With DFT (r2SCAN), we obtain for LuFeC in P4_2/mmc a maximum local magnetic moment of 1.95 Bohr magnetons, a net magnetization of 0.00 T, an abs((N_↑ − N_↓)/(N_↑ + N_↓)) at E_F of 0.00 % and an energy gain of the FM state over the most stable alternative spin configuration of -204 meV per magnetic atom. Calculations on Ir2O2F3 in Imm2 with DFT (r2SCAN) (remark: the magnetic order is undecided) yield a maximum local magnetic moment of 0.22 Bohr magnetons, a net magnetization of 0.14 T, an abs((N_↑ − N_↓)/(N_↑ + N_↓)) at E_F of 70 % and an energy gain of the FM state over the most stable alternative spin configuration of 1.3 meV per magnetic atom.